crystal; space group; system; functional; surface energy [J/m²]
Cu2Sb-type MnAlGe; P4/nmm, no. 129; (100) facet, 3.9 Å slab; DFT-PBE; 1.33
ScInAlN3; P3m1; (11-20) surface, 9.4 Å film; DFT-PBEsol; 2.15